Computed values

Compound, Symmetry, Theory, Result
monoclinic InSe, -, r2SCAN+rVV10, √⟨u_a²⟩ of In at 298 K 0.094 Å; rms displacement u_rms of In along [010] at T = 298 K 0.118 Å; rms vibrational amplitude of indium in the c direction at 298 K 0.150 Å; √⟨u_a²⟩ of Se at 298 K 0.116 Å; rms displacement u_rms of Se along [010] at T = 298 K 0.109 Å; rms vibrational amplitude of selenium in the c direction at 298 K 0.126 Å
BaSrMgSbAs, Cmc2₁, r2SCAN+rVV10, √⟨u_a²⟩ of Ba at 298 K 0.098 Å; rms displacement u_rms of Ba along [010] at T = 298 K 0.126 Å; rms vibrational amplitude of barium in the c direction at 298 K 0.096 Å; √⟨u_a²⟩ of Sr at 298 K 0.111 Å; rms displacement u_rms of Sr along [010] at T = 298 K 0.108 Å; rms vibrational amplitude of strontium in the c direction at 298 K 0.119 Å
OsF₆, Pnma, r2SCAN+rVV10, √⟨u_a²⟩ of Os at 298 K 0.135 Å; rms displacement u_rms of Os along [010] at T = 298 K 0.150 Å; rms vibrational amplitude of osmium in the c direction at 298 K 0.156 Å; √⟨u_a²⟩ of F at 298 K 0.178 Å; rms displacement u_rms of F along [010] at T = 298 K 0.189 Å; rms vibrational amplitude of fluorine in the c direction at 298 K 0.191 Å
Li3Al(BO3)2, P-1, r²SCAN, √⟨u_a²⟩ of Li at 298 K 0.103 Å; rms displacement u_rms of Li along [010] at T = 298 K 0.127 Å; rms vibrational amplitude of lithium in the c direction at 298 K 0.117 Å; √⟨u_a²⟩ of Al at 298 K 0.067 Å; rms displacement u_rms of Al along [010] at T = 298 K 0.085 Å; rms vibrational amplitude of aluminum in the c direction at 298 K 0.084 Å
WSeS, P-6m2, r2SCAN+rVV10, "rms vibrational amplitude of tungsten in the c direction at 298 K 0.074 Å; u_rms,⊥c(W, 298 K) 0.058 Å; rms vibrational amplitude of selenium in the c direction at 298 K 0.078 Å; u_rms,⊥c(Se, 298 K) 0.068 Å; rms vibrational amplitude of sulfur in the c direction at 298 K 0.078 Å; u_rms,⊥c(S, 298 K) 0.072 Å"
Ba₂PO₃N, Pnma, r²SCAN, √⟨u_a²⟩ of Ba at 298 K 0.083 Å; rms displacement u_rms of Ba along [010] at T = 298 K 0.094 Å; rms vibrational amplitude of barium in the c direction at 298 K 0.096 Å; √⟨u_a²⟩ of P at 298 K 0.070 Å; rms displacement u_rms of P along [010] at T = 298 K 0.074 Å; rms vibrational amplitude of phosphorus in the c direction at 298 K 0.073 Å
γ-CoV₂O₆, P-1, r2SCAN+U, √⟨u_a²⟩ of O at 298 K 0.089 Å; rms displacement u_rms of O along [010] at T = 298 K 0.087 Å; rms vibrational amplitude of oxygen in the c direction at 298 K 0.086 Å
beta-VO(PO₄), -, r²SCAN, √⟨u_a²⟩ of V at 298 K 0.085 Å; rms displacement u_rms of V along [010] at T = 298 K 0.069 Å; rms vibrational amplitude of vanadium in the c direction at 298 K 0.086 Å; √⟨u_a²⟩ of P at 298 K 0.088 Å; rms displacement u_rms of P along [010] at T = 298 K 0.063 Å; rms vibrational amplitude of phosphorus in the c direction at 298 K 0.076 Å
GaTe, R3m, r2SCAN+rVV10, "rms vibrational amplitude of gallium in the c direction at 298 K 0.129 Å; u_rms,⊥c(Ga, 298 K) 0.114 Å; rms vibrational amplitude of tellurium in the c direction at 298 K 0.127 Å; u_rms,⊥c(Te, 298 K) 0.106 Å"
AlTa₃(PO₄)₆, R3, r²SCAN, "rms vibrational amplitude of aluminum in the c direction at 298 K 0.073 Å; u_rms,⊥c(Al, 298 K) 0.069 Å; rms vibrational amplitude of tantalum in the c direction at 298 K 0.063 Å; u_rms,⊥c(Ta, 298 K) 0.060 Å; rms vibrational amplitude of phosphorus in the c direction at 298 K 0.075 Å; u_rms,⊥c(P, 298 K) 0.068 Å"
RbSeF₅, Pnma, r²SCAN, √⟨u_a²⟩ of F at 298 K 0.200 Å; rms displacement u_rms of F along [010] at T = 298 K 0.190 Å; rms vibrational amplitude of fluorine in the c direction at 298 K 0.184 Å
RbCdAuS₂, Pcca, r2SCAN+rVV10, √⟨u_a²⟩ of Rb at 298 K 0.164 Å; rms displacement u_rms of Rb along [010] at T = 298 K 0.162 Å; rms vibrational amplitude of rubidium in the c direction at 298 K 0.203 Å; √⟨u_a²⟩ of Cd at 298 K 0.147 Å; rms displacement u_rms of Cd along [010] at T = 298 K 0.200 Å; rms vibrational amplitude of cadmium in the c direction at 298 K 0.127 Å
CuScS₂, Pnma, r²SCAN, √⟨u_a²⟩ of Cu at 298 K 0.123 Å; rms displacement u_rms of Cu along [010] at T = 298 K 0.126 Å; rms vibrational amplitude of copper in the c direction at 298 K 0.109 Å; √⟨u_a²⟩ of Sc at 298 K 0.089 Å; rms displacement u_rms of Sc along [010] at T = 298 K 0.084 Å; rms vibrational amplitude of scandium in the c direction at 298 K 0.090 Å
CdZn₄Se₄S, Imm2, r²SCAN, √⟨u_a²⟩ of Se at 298 K 0.097 Å; rms displacement u_rms of Se along [010] at T = 298 K 0.100 Å; rms vibrational amplitude of selenium in the c direction at 298 K 0.099 Å; √⟨u_a²⟩ of S at 298 K 0.107 Å; rms displacement u_rms of S along [010] at T = 298 K 0.097 Å; rms vibrational amplitude of sulfur in the c direction at 298 K 0.106 Å
RbFe2S3, Cmcm, r²SCAN, √⟨u_a²⟩ of S at 298 K 0.138 Å; rms displacement u_rms of S along [010] at T = 298 K 0.163 Å; rms vibrational amplitude of sulfur in the c direction at 298 K 0.116 Å
GaAl₃O₆, P-1, r²SCAN, √⟨u_a²⟩ of O at 298 K 0.066 Å; rms displacement u_rms of O along [010] at T = 298 K 0.063 Å; rms vibrational amplitude of oxygen in the c direction at 298 K 0.066 Å
LaBiO₃, Pnma, r²SCAN, √⟨u_a²⟩ of O at 298 K 0.113 Å; rms displacement u_rms of O along [010] at T = 298 K 0.124 Å; rms vibrational amplitude of oxygen in the c direction at 298 K 0.104 Å
Ba3SiS5, Pnma, r2SCAN+rVV10, √⟨u_a²⟩ of Ba at 298 K 0.107 Å; rms displacement u_rms of Ba along [010] at T = 298 K 0.098 Å; rms vibrational amplitude of barium in the c direction at 298 K 0.112 Å; √⟨u_a²⟩ of Si at 298 K 0.091 Å; rms displacement u_rms of Si along [010] at T = 298 K 0.084 Å; rms vibrational amplitude of silicon in the c direction at 298 K 0.089 Å
orthorhombic TbCoO₃, -, r2SCAN+U, √⟨u_a²⟩ of Tb at 298 K 0.060 Å; rms displacement u_rms of Tb along [010] at T = 298 K 0.059 Å; rms vibrational amplitude of terbium in the c direction at 298 K 0.063 Å; √⟨u_a²⟩ of Co at 298 K 0.051 Å; rms displacement u_rms of Co along [010] at T = 298 K 0.049 Å; rms vibrational amplitude of cobalt in the c direction at 298 K 0.051 Å
BaCa₃Se₄, P6₃/mmc, r2SCAN+rVV10, "rms vibrational amplitude of barium in the c direction at 298 K 0.099 Å; u_rms,⊥c(Ba, 298 K) 0.092 Å; rms vibrational amplitude of calcium in the c direction at 298 K 0.096 Å; u_rms,⊥c(Ca, 298 K) 0.097 Å; rms vibrational amplitude of selenium in the c direction at 298 K 0.092 Å; u_rms,⊥c(Se, 298 K) 0.094 Å"
BeI₂, I4₁/acd, r2SCAN+rVV10, "rms vibrational amplitude of beryllium in the c direction at 298 K 0.141 Å; u_rms,⊥c(Be, 298 K) 0.140 Å; rms vibrational amplitude of iodine in the c direction at 298 K 0.149 Å; u_rms,⊥c(I, 298 K) 0.144 Å"
orthorhombic perovskite SrSnO₃, Pnma, r²SCAN, √⟨u_a²⟩ of Sr at 298 K 0.084 Å; rms displacement u_rms of Sr along [010] at T = 298 K 0.080 Å; rms vibrational amplitude of strontium in the c direction at 298 K 0.080 Å; √⟨u_a²⟩ of Sn at 298 K 0.053 Å; rms displacement u_rms of Sn along [010] at T = 298 K 0.053 Å; rms vibrational amplitude of tin in the c direction at 298 K 0.053 Å
Ba₂Zn₂As₃, C2/m, r2SCAN+rVV10, √⟨u_a²⟩ of As at 298 K 0.090 Å; rms displacement u_rms of As along [010] at T = 298 K 0.097 Å; rms vibrational amplitude of arsenic in the c direction at 298 K 0.090 Å
TaW₃, Cmcm, r²SCAN, √⟨u_a²⟩ of Ta at 298 K 0.048 Å; rms displacement u_rms of Ta along [010] at T = 298 K 0.047 Å; rms vibrational amplitude of tantalum in the c direction at 298 K 0.047 Å; √⟨u_a²⟩ of W at 298 K 0.047 Å; rms displacement u_rms of W along [010] at T = 298 K 0.047 Å; rms vibrational amplitude of tungsten in the c direction at 298 K 0.047 Å
Np(PO₄)F, P2₁/c, r²SCAN, √⟨u_a²⟩ of O at 298 K 0.113 Å; rms displacement u_rms of O along [010] at T = 298 K 0.087 Å; rms vibrational amplitude of oxygen in the c direction at 298 K 0.104 Å; √⟨u_a²⟩ of F at 298 K 0.182 Å; rms displacement u_rms of F along [010] at T = 298 K 0.099 Å; rms vibrational amplitude of fluorine in the c direction at 298 K 0.082 Å
BaSr₄O₅, C2/m, r²SCAN, √⟨u_a²⟩ of Ba at 298 K 0.085 Å; rms displacement u_rms of Ba along [010] at T = 298 K 0.085 Å; rms vibrational amplitude of barium in the c direction at 298 K 0.084 Å; √⟨u_a²⟩ of Sr at 298 K 0.080 Å; rms displacement u_rms of Sr along [010] at T = 298 K 0.080 Å; rms vibrational amplitude of strontium in the c direction at 298 K 0.081 Å
ScAlCr₂O₆, R3, r2SCAN+U, "rms vibrational amplitude of scandium in the c direction at 298 K 0.061 Å; u_rms,⊥c(Sc, 298 K) 0.059 Å; rms vibrational amplitude of aluminum in the c direction at 298 K 0.059 Å; u_rms,⊥c(Al, 298 K) 0.057 Å; rms vibrational amplitude of chromium in the c direction at 298 K 0.053 Å; u_rms,⊥c(Cr, 298 K) 0.051 Å"
ilmenite-type MnSnO₃, R-3, r2SCAN+U, "rms vibrational amplitude of manganese in the c direction at 298 K 0.083 Å; u_rms,⊥c(Mn, 298 K) 0.079 Å; rms vibrational amplitude of tin in the c direction at 298 K 0.070 Å; u_rms,⊥c(Sn, 298 K) 0.059 Å; rms vibrational amplitude of oxygen in the c direction at 298 K 0.084 Å; u_rms,⊥c(O, 298 K) 0.076 Å"
Sr₃PbNiO₆, R-3c, r2SCAN+U, "rms vibrational amplitude of oxygen in the c direction at 298 K 0.080 Å; u_rms,⊥c(O, 298 K) 0.086 Å"
jeremejevite (Al₆(BO₃)₅F₃), -, r²SCAN, "rms vibrational amplitude of aluminum in the c direction at 298 K 0.055 Å; u_rms,⊥c(Al, 298 K) 0.058 Å; rms vibrational amplitude of boron in the c direction at 298 K 0.061 Å; u_rms,⊥c(B, 298 K) 0.060 Å; rms vibrational amplitude of oxygen in the c direction at 298 K 0.065 Å; u_rms,⊥c(O, 298 K) 0.064 Å"
AgAlSeS, I2₁2₁2₁, r²SCAN, √⟨u_a²⟩ of Ag at 298 K 0.191 Å; rms displacement u_rms of Ag along [010] at T = 298 K 0.155 Å; rms vibrational amplitude of silver in the c direction at 298 K 0.185 Å; √⟨u_a²⟩ of Al at 298 K 0.106 Å; rms displacement u_rms of Al along [010] at T = 298 K 0.107 Å; rms vibrational amplitude of aluminum in the c direction at 298 K 0.106 Å
Ga2AlCrS6, C2/c, r²SCAN, √⟨u_a²⟩ of Cr at 298 K 0.077 Å; rms displacement u_rms of Cr along [010] at T = 298 K 0.072 Å; rms vibrational amplitude of chromium in the c direction at 298 K 0.070 Å; √⟨u_a²⟩ of S at 298 K 0.098 Å; rms displacement u_rms of S along [010] at T = 298 K 0.087 Å; rms vibrational amplitude of sulfur in the c direction at 298 K 0.081 Å